Computed values

formula & symmetry & theory & result \\
\hline
Hg$_3$Zn$_3$S$_2$Te$_4$ & P3m1 & DFT (PBEsol) & shear modulus (Hill average) 16.85 GPa; Young's modulus (Hill average) 45.38 GPa; elastic constant C11 68.35 GPa; elastic constant C12 38.66 GPa; elastic constant C13 34.04 GPa; elastic constant C33 95.55 GPa \\
Cu$_3$CdZn$_2$Te$_6$ & P3m1 & MACE-MPA-0 (machine-learned potential) & shear modulus (Hill average) 13.07 GPa; Young's modulus (Hill average) 35.57 GPa; elastic constant C11 61.64 GPa; elastic constant C12 34.84 GPa; elastic constant C13 29.71 GPa; elastic constant C33 72.68 GPa \\
CuGeSbTe & R3m & SevenNet-0 (machine-learned potential) & shear modulus (Hill average) 8.56 GPa; Young's modulus (Hill average) 24.23 GPa; elastic constant C11 65.92 GPa; elastic constant C12 46.22 GPa; elastic constant C13 37.40 GPa; elastic constant C33 56.88 GPa \\
RbBaSb & P6$_3$/mmc & MACE-MPA-0 (machine-learned potential) & shear modulus (Hill average) 15.57 GPa; Young's modulus (Hill average) 38.68 GPa; elastic constant C11 48.75 GPa; elastic constant C12 22.69 GPa; elastic constant C13 11.28 GPa; elastic constant C33 40.56 GPa \\
Ti$_3$InN & Pm-3m & PET-OMAD-S (machine-learned potential) & shear modulus (Hill average) 46.26 GPa; Young's modulus (Hill average) 125.6 GPa; elastic constant C11 205.8 GPa; elastic constant C12 117.5 GPa; elastic constant C44 47.73 GPa; Poisson's ratio (Hill average) 0.357 \\
Mo$_2$Co$_3$Ni & P-6m2 & PET-OMat-S (machine-learned potential) & shear modulus (Hill average) 61.14 GPa; Young's modulus (Hill average) 166.6 GPa; elastic constant C11 263.4 GPa; elastic constant C12 190.9 GPa; elastic constant C13 141.9 GPa; elastic constant C33 347.7 GPa \\
Cs$_2$ZnF$_4$ & I4/mmm & DFT (PBEsol) & shear modulus (Hill average) 15.03 GPa; Young's modulus (Hill average) 39.55 GPa; elastic constant C11 62.92 GPa; elastic constant C12 27.37 GPa; elastic constant C13 22.39 GPa \\
Pr$_2$Cu$_2$GeSn & P-6m2 & SevenNet-l3i5 (machine-learned potential) & shear modulus (Hill average) 28.33 GPa; Young's modulus (Hill average) 74.59 GPa; elastic constant C11 128.9 GPa; elastic constant C12 62.94 GPa; elastic constant C13 52.21 GPa; elastic constant C33 65.35 GPa \\